Task: estimate the r2SCAN on r2SCAN+rVV10 geometries result for intact adsorbed Si2Cl6 on bare (101) surface of anatase TiO2 (coverage 0.86 per nm²) (remark: at best metastable, as a reacted form is lower).
Answer: ΔE_vac relative to the adsorbate-free surface -0.29 eV

Q: What does r2SCAN on r2SCAN+rVV10 geometries give for the adsorbed product of the step O-VO(OiPr)2* + H → O-VO(OiPr)(OCMe2)* + H2 (earlier: VO(OiPr)3 binds at O-H and loses OiPr as iPrOH) on SiO2(101) (α-cristobalite, single SiOH: 4.9 nm⁻²) (coverage 0.61 per nm²) (remark: the product may have lower forms)?
A: The ΔE_vac relative to the adsorbate-free surface is -0.38 eV.

Q: What does r2SCAN on r2SCAN+rVV10 geometries give for intact adsorbed CoCp(CO)2 on InGaZnO4 (amorphous, 6.9 surface OH per nm²) (coverage 0.86 per nm²) (remark: one small patch, and a learned potential made the glass; the surface is metastable, as it has a lower form)?
A: The ΔE_vac relative to the adsorbate-free surface is -0.59 eV.

Q: What does r2SCAN on r2SCAN+rVV10 geometries give for reacted SiHCl3 (split into Cl2HSi (on N and Si) and Cl (on Si)) on clean β-Si3N4(0001) surface (coverage 0.67 per nm²) (remark: the surface is metastable, as it has a lower form; other products may be lower)?
A: The ΔE_vac relative to the adsorbate-free surface is -0.26 eV.

Task: estimate the r2SCAN on r2SCAN+rVV10 geometries result for intact adsorbed GaMe3 on bare a-Al2O3 surface (coverage 0.90 per nm²) (remark: one small patch, and a learned potential made the glass; partly dissociated, with a bond stretched by over 18%; at best metastable, as a reacted form is lower).
Answer: ΔE_vac relative to the adsorbate-free surface -0.69 eV

Q: What does r2SCAN on r2SCAN+rVV10 geometries give for the adsorbed product of the step H2O → OH* + H* (H2O dissociates at a bond to H) on bare InAs(110) (coverage 0.64 per nm²) (remark: the product may have lower forms)?
A: The ΔE_vac relative to the adsorbate-free surface is 0.28 eV.

Q: What does r2SCAN on r2SCAN+rVV10 geometries give for intact adsorbed Mo(NtBu)2(NMe2)2 on hydroxylated monoclinic HfO2(-111), with 2.3 terminal OH and 2.3 bridging OH per nm² (coverage 0.57 per nm²)?
A: The ΔE_vac relative to the adsorbate-free surface is -0.71 eV.

Q: What does r2SCAN on r2SCAN+rVV10 geometries give for intact adsorbed Si(OEt)4 on p(2×2) asymmetric-dimer reconstruction of clean Ge(100) (coverage 0.78 per nm²)?
A: The ΔE_vac relative to the adsorbate-free surface is -0.81 eV.

Task: estimate the r2SCAN on r2SCAN+rVV10 geometries result for intact adsorbed SiMe3(NMe2) on bare Si(111), with adatoms and rest atoms (2×2) (coverage 0.65 per nm²) (remark: the real surface's full reconstruction is left out).
Answer: ΔE_vac relative to the adsorbate-free surface -1.45 eV

Q: What does r2SCAN on r2SCAN+rVV10 geometries give for intact adsorbed SiH2I2 on clean (10-10) surface of AlN (coverage 1.08 per nm²) (remark: at best metastable, as a reacted form is lower)?
A: The ΔE_vac relative to the adsorbate-free surface is 0.22 eV.